- Ti5Al11 in P4mm, Zn substituting for Al (site 7 of 7), 1 in 22: PET-OMAD-S (machine-learned potential) substitution energy 0.26 eV
- intermetallic Mg$_5$Rh$_2$Pt in Pbam, Ni substitutional on Pt (Ni$_{Pt}$), 1 in 4: MACE-MPA-0 (machine-learned potential) substitution energy 1.64 eV
- intermetallic TiCo$_2$Al$_2$ in R3m, Mn substitutional on Co (Mn$_{Co}$) (next to 6 Al and 6 Co), 1 in 14: PET-OMat-S (machine-learned potential) substitution energy 0.18 eV
- ordered LaIn$_{0.2}$Al$_{0.8}$ in P4/mmm, Zn substitutional on Al (Zn$_{Al}$) (site 2 of 2), 1 in 16: HSE06 substitution energy 0.10 eV
- tungsten carbide (W$_2$C) in P$\bar{3}$1m, Se substitutional on C (Se$_{C}$) (site 1 of 2), 1 in 9: SOGGA substitution energy 5.22 eV
- silver copper aluminum sulfide (AgCu$_2$AlS$_4$) in I$\bar{4}$2m, Ni substitutional on Al (Ni$_{Al}$), 1 in 4: SOGGA11 substitution energy 2.32 eV
- indium selenide (In$_2$Se) in P$\bar{3}$m1, Pb substitutional on In (Pb$_{In}$), 1 in 18: OFR2 (remark: doubtful: it includes the strain energy of another functional's geometry) substitution energy 0.27 eV
- ordered Sn$_{0.1}$Ge$_{0.9}$ in I$\bar{4}$m2, Al substitutional on Sn (Al$_{Sn}$), 1 in 5: PBEsol substitution energy -0.01 eV
- zinc-blende MgSe, Ge substitutional on Mg (Ge$_{Mg}$), 1 in 27: PET-OMat-S+D3(BJ) (machine-learned potential) substitution energy 2.77 eV
- SnSi7Ge8 in P-4m2, Pb substituting for Si (site 3 of 4), 1 in 14: HSE06 substitution energy 0.90 eV
- calcium copper oxide (CaCu$_2$O$_4$) in Pmna, Cd substitutional on Cu (Cd$_{Cu}$), 1 in 8: r2SCAN (remark: doubtful: two programs disagree under PBEsol) substitution energy 0.69 eV
- Ti5P3 in P63/mcm, Ta substituting for Ti (5-fold site), 1 in 20: vdW-DF-cx (remark: doubtful: it includes the strain energy of another functional's geometry) substitution energy 0.77 eV
- sodium scandium silver fluoride (Na$_2$ScAgF$_6$) in R3, H substitutional on F (H$_{F}$) (4-fold site), 1 in 24: r2SCAN substitution energy 4.40 eV
- intermetallic GaAl$_5$ in P$\bar{6}$m2, In substitutional on Ga (In$_{Ga}$), 1 in 4: HSE06 (remark: doubtful: it includes the strain energy of another functional's geometry) substitution energy 0.49 eV
- TiMo4 in R-3m, Sc substituting for Ti, 1 in 7: PBEsol substitution energy 0.87 eV
- cinnabar-type CdTe, Bi substitutional on Te (Bi$_{Te}$), 1 in 12: HSE06 (remark: doubtful: it includes the strain energy of another functional's geometry) substitution energy 2.08 eV